DFT results

When Ag$_3$Pd$_3$InSb (space group Imm2) is calculated with PET-OMAD-S (machine-learned potential) (remark: doubtful: the cell and its end members may not have kept one structure), the mixing energy relative to Ag$_6$InSb and Pd$_6$InSb in the I4/mmm structure is -65.82 meV/atom.